Simulation summary

regular Si-Si bond with added 2 H near the interface of SiO2 on Si(001), a-SiO2 side of interface 2, d = 0.2 Å by HSE06 hybrid DFT (remark: one site in one model; not checked against measurements) -> passivation energy relative to H2 molecules (negative if exothermic) with the Fermi level at Si midgap 0.50 eV
oxygen vacancy with 2 incorporated hydrogen atoms near the interface of amorphous SiO2 on amorphous InGaZnO4, a-InGaZnO4 side of interface 1, d = 0.8 Å by HSE06 hybrid DFT (remark: one site in one model; a lower structure may be missing; the passivant doesn't stay bonded at the defect; includes a wider rearrangement of the stack; an unsure charge correction; its depth differs with its charge; not checked against measurements) -> ΔE_pass relative to H2 molecules, EF at mid-gap of a-InGaZnO4 (negative = exothermic) -4.15 eV
iron substituting for gallium together with added hydrogen near the amorphous Al2O3/amorphous InGaZnO4 interface, a-InGaZnO4 side of interface 1, d = 2.3 Å by HISS (remark: one site in one model; not checked against measurements) -> ΔE_pass relative to H2 molecules, EF at mid-gap of a-InGaZnO4 (negative = exothermic) -2.60 eV